Simulation summary

1. zirconium diarsenide (P4/nmm, no. 129): r2SCAN meta-GGA bulk modulus K 118 GPa